braunite Mn₇SiO₁₂
functional: r2SCAN+U
remark: the magnetic order is undecided
highest magnetic moment on any atom: 4.21 Bohr magnetons
spontaneous magnetization: 1.61 T

GdAlSi [I41md]
functional: DFT-r2SCAN
highest magnetic moment on any atom: 7.16 Bohr magnetons
spontaneous magnetization: 0.00 T
absolute value of the spin polarization at E_F: 0.0 %
min(E_non-FM) − E_FM: -31 meV per magnetic atom

EuRh2As2 [I4/mmm]
functional: DFT-r2SCAN
highest magnetic moment on any atom: 6.87 Bohr magnetons
spontaneous magnetization: 0.00 T
absolute value of the spin polarization at E_F: 0.0 %
min(E_non-FM) − E_FM: -24 meV per magnetic atom

HfCoSn [F-43m]
functional: DFT-r2SCAN
highest magnetic moment on any atom: 1.01 Bohr magnetons
spontaneous magnetization: 0.00 T
absolute value of the spin polarization at E_F: 0.0 %
min(E_non-FM) − E_FM: -16 meV per magnetic atom

U2PtC2 [I4/mmm]
functional: DFT-r2SCAN
highest magnetic moment on any atom: 1.32 Bohr magnetons
spontaneous magnetization: 0.48 T
absolute value of the spin polarization at E_F: 35 %
min(E_non-FM) − E_FM: 33 meV per magnetic atom

NiPt₂Zn [P4/mmm]
functional: DFT-r2SCAN
highest magnetic moment on any atom: 0.90 Bohr magnetons
spontaneous magnetization: 0.26 T
absolute value of the spin polarization at E_F: 38 %
min(E_non-FM) − E_FM: 6 meV per magnetic atom

UNi₂Si₂ [I4/mmm]
functional: DFT-r2SCAN
highest magnetic moment on any atom: 2.13 Bohr magnetons
spontaneous magnetization: 0.00 T
absolute value of the spin polarization at E_F: 0.0 %
min(E_non-FM) − E_FM: -102 meV per magnetic atom

GdCu₅ [F-43m]
functional: DFT-r2SCAN
remark: the magnetic order is undecided
highest magnetic moment on any atom: 7.06 Bohr magnetons
spontaneous magnetization: 0.00 T
absolute value of the spin polarization at E_F: 0.0 %
min(E_non-FM) − E_FM: -4 meV per magnetic atom

Na₂EuYb₂ [P-3m1]
functional: r2SCAN+rVV10
remark: the magnetic order is undecided
highest magnetic moment on any atom: 7.27 Bohr magnetons
spontaneous magnetization: 0.00 T
absolute value of the spin polarization at E_F: 0.0 %
min(E_non-FM) − E_FM: -1 meV per magnetic atom

Ruddlesden-Popper Sr₂CoO₄
functional: DFT-r2SCAN
highest magnetic moment on any atom: 1.69 Bohr magnetons
spontaneous magnetization: 0.26 T
absolute value of the spin polarization at E_F: 66 %
min(E_non-FM) − E_FM: 18 meV per magnetic atom

Fe₃Pd₂CuSb₃ [Cm]
functional: DFT-r2SCAN
highest magnetic moment on any atom: 3.38 Bohr magnetons
spontaneous magnetization: 0.00 T
absolute value of the spin polarization at E_F: 0.0 %
min(E_non-FM) − E_FM: -61 meV per magnetic atom

La₄NiN [Cmcm]
functional: DFT-r2SCAN
highest magnetic moment on any atom: 0.10 Bohr magnetons
spontaneous magnetization: 0.02 T
absolute value of the spin polarization at E_F: 7 %
min(E_non-FM) − E_FM: 82.4 meV per magnetic atom